Relaxed structures from a DFT study of the aqueous cleavage of the Si-O bond of Si(C(CH3)3)(OH)2-OSiH3 (a cluster model of a low-k film or a silane's monolayer) by HF; 3 further explicit waters

They can include metastable forms and fragments. Learned potentials proposed many of the starting structures.

The reactants' complex (4 C, 1 F, 21 H, 6 O and 2 Si atoms, singlet), relaxed in B3LYP-D4 in a continuum of water:
34
pbc="F F F"
C -1.078 0.824 2.247
C -1.477 1.059 0.775
C -2.954 0.658 0.57
C -1.295 2.55 0.422
Si -0.393 0.024 -0.347
O -0.574 -1.599 -0.04
O 1.215 0.309 -0.195
O -0.757 0.307 -1.912
Si -0.373 0.966 -3.367
F 2.762 -3.055 1.635
O 2.692 -1.224 -1.985
O 1.619 -3.188 -0.452
O 2.456 -0.377 2.058
H -1.191 -0.232 2.54
H -1.724 1.426 2.911
H -0.035 1.121 2.442
H -3.28 0.819 -0.47
H -3.603 1.268 1.222
H -3.132 -0.4 0.823
H -1.931 3.172 1.076
H -0.252 2.879 0.56
H -1.583 2.761 -0.621
H -1.464 -1.978 0.024
H 1.668 0.082 0.668
H -0.105 -0.118 -4.342
H -1.52 1.779 -3.836
H 0.827 1.827 -3.24
H 2.28 -0.548 -1.399
H 3.647 -1.079 -1.913
H 2.1 -2.578 -1.074
H 0.754 -2.73 -0.303
H 2.261 -3.132 0.71
H 2.582 -1.351 2.003
H 1.859 -0.241 2.81

The products' complex (4 C, 1 F, 21 H, 6 O and 2 Si atoms, singlet), relaxed in B3LYP-D4 in a continuum of water:
34
pbc="F F F"
C 0.396 -2.155 -0.774
C 0.199 -2.116 0.757
C 1.509 -2.547 1.452
C -0.939 -3.081 1.155
Si -0.242 -0.375 1.278
O -1.734 0.016 0.753
O 0.864 0.771 0.88
O 0.881 1.484 -1.672
Si 1.753 0.893 -2.951
F -0.237 -0.298 2.903
O -2.202 2.682 0.649
O -1.473 2.63 -1.987
O 0.137 3.287 1.884
H 0.614 -3.189 -1.094
H 1.245 -1.528 -1.088
H -0.5 -1.818 -1.318
H 1.785 -3.564 1.125
H 2.346 -1.877 1.198
H 1.405 -2.564 2.548
H -0.67 -4.112 0.867
H -1.885 -2.828 0.65
H -1.121 -3.076 2.242
H -1.996 0.973 0.739
H 0.931 1.019 -0.085
H 2.153 1.991 -3.867
H 0.968 -0.106 -3.719
H 2.957 0.255 -2.375
H -2.091 2.052 -2.46
H -2.989 3.102 1.027
H -1.42 3.043 1.142
H -0.015 1.912 -1.831
H -1.829 2.692 -1.067
H 0.542 2.445 1.574
H 0.658 3.988 1.463

An intermediate (4 C, 1 F, 21 H, 6 O and 2 Si atoms, singlet), relaxed in B3LYP-D4 in a continuum of water:
34
pbc="F F F"
C -0.479 1.178 -1.427
C 0.254 -0.18 -1.397
C 1.687 0.034 -0.871
C 0.377 -0.708 -2.843
Si -0.76 -1.389 -0.305
O -2.168 -0.815 0.48
O -0.226 -2.986 -0.171
O 0.122 -1.051 1.244
Si 1.068 -2.072 2.124
F -1.824 -1.888 -1.624
O 1.45 3.045 1.061
O -0.009 1.244 2.259
O -2.517 1.456 1.846
H -1.493 1.086 -1.848
H -0.575 1.616 -0.423
H 0.076 1.901 -2.054
H 1.708 0.503 0.121
H 2.244 0.691 -1.564
H 2.242 -0.916 -0.802
H 1.012 -0.026 -3.437
H 0.847 -1.705 -2.875
H -0.598 -0.781 -3.343
H -2.768 2.156 1.223
H -2.468 0.62 1.303
H 2.217 -2.612 1.359
H 1.613 -1.259 3.245
H 0.303 -3.198 2.715
H -2.941 -0.916 -0.095
H -0.572 -3.566 -0.864
H 1.466 2.888 0.103
H 0.089 0.305 1.796
H 0.546 1.932 1.764
H 1.079 3.937 1.162
H -1.002 1.477 2.14

An intermediate (4 C, 1 F, 21 H, 6 O and 2 Si atoms, singlet), relaxed in B3LYP-D4 in a continuum of water:
34
pbc="F F F"
C 0.463 2.457 2.23
C -0.214 1.726 1.048
C -1.734 1.998 1.086
C 0.355 2.32 -0.253
Si 0.049 -0.146 1.285
O -1.157 -1.207 0.771
O 1.57 -0.708 1.693
O 0.745 -0.457 -0.536
Si 2.304 -0.916 -0.967
F -0.513 -0.206 2.899
O -0.952 -0.31 -2.437
O -0.942 -2.92 -3.083
O -0.566 -3.58 -0.471
H 0.057 2.143 3.202
H 1.552 2.283 2.244
H 0.305 3.546 2.134
H -2.25 1.531 0.232
H -2.2 1.621 2.01
H -1.925 3.084 1.037
H -0.132 1.91 -1.149
H 0.188 3.412 -0.258
H 1.438 2.151 -0.347
H -1.821 -1.381 1.455
H 1.736 -0.789 2.643
H 2.292 -0.916 -2.45
H 3.288 0.071 -0.48
H 2.615 -2.275 -0.482
H -0.739 -2.724 -0.008
H 0.063 -0.365 -1.299
H -0.633 0.227 -3.178
H -1.006 -1.244 -2.779
H -1.787 -3.301 -3.366
H -0.808 -3.239 -2.153
H 0.358 -3.794 -0.27

An intermediate (4 C, 1 F, 21 H, 6 O and 2 Si atoms, singlet), relaxed in B3LYP-D4 in a continuum of water:
34
pbc="F F F"
C 1.38 -1.579 -1.325
C -0.095 -1.144 -1.455
C -0.934 -2.418 -1.681
C -0.247 -0.229 -2.689
Si -0.698 -0.178 0.075
O -0.211 -0.662 1.615
O 0.938 0.914 0.081
O -1.436 1.301 -0.136
Si -2.997 1.799 -0.267
F -2.215 -0.964 0.27
O 3.155 0.079 1.344
O 1.349 0.758 3.33
O 0.811 2.978 1.794
H 1.649 -2.223 -2.181
H 2.075 -0.728 -1.332
H 1.559 -2.162 -0.406
H -0.553 -2.957 -2.566
H -1.995 -2.19 -1.858
H -0.875 -3.106 -0.823
H -1.297 0.061 -2.854
H 0.347 0.693 -2.594
H 0.098 -0.758 -3.595
H 0.967 2.341 2.529
H 0.813 1.752 0.609
H -3.696 1.116 -1.384
H -3.751 1.571 0.99
H -2.965 3.256 -0.545
H -0.85 -1.253 2.042
H 1.769 0.508 0.455
H 3.319 -0.876 1.313
H 1.222 0.531 4.263
H 0.714 0.199 2.815
H 2.73 0.238 2.216
H -0.079 3.331 1.949
